First-principles data

compound  symmetry  system  theory  remark  result
o-Hf$_{0.5}$Zr$_{0.5}$O$_2$(100) on a-SiO$_2$  -  Hf atom (bonded to 6 O at 2.00 to 2.19 Å; 2.4 Å from the defect's centre; 3.4 Å into the orthorhombic Hf0.5Zr0.5O2 from the interface) at an O vacancy (charge +2; 4.5 Å into the orthorhombic Hf0.5Zr0.5O2 from the interface) in a stack  r2SCAN ΔSCF on HSE06 geometries  atoms' shifts narrowly missed their lab check; one small model of the interface; the alloy is an ordered stand-in; the frozen core made Hf's shifts 21% too large in test molecules  Hf 4f core-level shift relative to the same atom in the defect-free structure 0.00 eV
beta-Ga2O3  C2/m  Hf on Ga's site next to a vacancy of Ga, charge -2, on the Ga site with 4 O at 1.84 to 1.87 Å, atom: Hf with 6 O at 2.04 to 2.08 Å, part of the defect  HSE06 ΔSCF on r2SCAN geometries  such values missed their lab check, which had only other elements; the frozen core may make Hf's shifts 10 to 20% too large  ΔE$_B$(Hf 4f) relative to Hf_Ga (q = +1) -1.76 eV
Si(110)/SiO$_2$/HfO$_2$ stack  -  Hf atom (bonded to 5 O at 1.97 to 2.16 Å; 2.1 Å from the defect's centre; 3.2 Å into the amorphous HfO2 from the SiO2/HfO2 interface nearest the channel's upper face) at an O vacancy (charge 0; 2.9 Å into the amorphous HfO2 from the SiO2/HfO2 interface nearest the channel's upper face) in a stack  PBEsol ΔSCF on HSE06 geometries  atoms' shifts narrowly missed their lab check; one small model of the interface; a final state kept from drawing electrons into an empty level; the frozen core made Hf's shifts 21% too large in test molecules  ΔBE(Hf 4f) vs. the interior mean of defect-free amorphous HfO$_2$ -0.48 eV; initial-state term of the Hf 4f XPS chemical shift, measured from the mean peak position within the amorphous HfO$_2$ layer of the model without the defect -0.15 eV; final-state relaxation component of the hafnium 4f photoemission shift from the average line inside the amorphous HfO$_2$ before the defect is introduced -0.33 eV
m-phase HfO$_2$(001) on an amorphous SiO$_2$ layer  -  Hf atom (bonded to 5 O at 1.92 to 2.18 Å; 3.6 Å from the defect's centre; 1.2 Å into the monoclinic HfO2 from the interface) at an O vacancy (charge +2; 3.4 Å into the monoclinic HfO2 from the interface) in a stack  r2SCAN ΔSCF on HSE06 geometries  atoms' shifts narrowly missed their lab check; one small model of the interface; atoms move off their sites; the defect has rebonded away from its first site; the frozen core made Hf's shifts 21% too large in test molecules  Hf 4f core-level shift relative to the same atom in the defect-free structure 1.19 eV
monoclinic HfO$_2$  P2$_1$/c  substitutional niobium impurity at the hafnium site paired with the oxygen self-interstitial, charge -1, atom: Hf with 8 O at 2.04 to 2.36 Å, 2.2 Å from the defect  HSE06 ΔSCF on r2SCAN geometries  such values missed their lab check, which had only other elements; the frozen core may make Hf's shifts 10 to 20% too large  Hf 4f binding energy shift with respect to the pristine bulk -0.28 eV
rhombohedral perovskite LaAlO$_3$  -  substitutional hafnium impurity at the aluminum site paired with an oxygen-site vacancy, charge +1, atom: Hf with 5 O at 2.01 to 2.03 Å, part of the defect  HSE06 ΔSCF on r2SCAN geometries  such values missed their lab check, which had only other elements; the frozen core may make Hf's shifts 10 to 20% too large  ΔE$_B$(Hf 4f) relative to Hf_Al (q = +1) -0.14 eV
amorphous HfO$_2$ film on amorphous InGaZnO$_4$  -  Hf atom (bonded to 6 O at 2.00 to 2.20 Å; 2.5 Å from the defect's centre; 4.9 Å into the amorphous HfO2 from the interface) at an O vacancy (charge +2; 3.3 Å into the amorphous HfO2 from the interface) in a stack  HSE06 ΔSCF  atoms' shifts narrowly missed their lab check; one small model of the interface; the frozen core made Hf's shifts 21% too large in test molecules  ΔBE(Hf 4f) vs. the interior mean of defect-free amorphous HfO$_2$ 0.36 eV
a-HfO$_2$-coated WSe$_2$ monolayer  -  Hf atom (bonded to 6 O at 2.04 to 2.29 Å; 3.4 Å from the defect's centre; 5.1 Å into the amorphous HfO2 from the interface) at interstitial H (charge +1; 6.7 Å into the amorphous HfO2 from the interface) in a stack  PBEsol ΔSCF on HSE06+D3(BJ) geometries  atoms' shifts narrowly missed their lab check; one small model of the interface; includes a wider rearrangement of the stack; the frozen core made Hf's shifts 21% too large in test molecules  Hf 4f core-level shift relative to the same atom in the defect-free structure 0.13 eV; contribution of initial-state effects to the hafnium 4f XPS shift compared with the same atom without the defect 0.14 eV; final-state term of ΔE$_B$(Hf 4f) relative to the same atom in the defect-free model -0.01 eV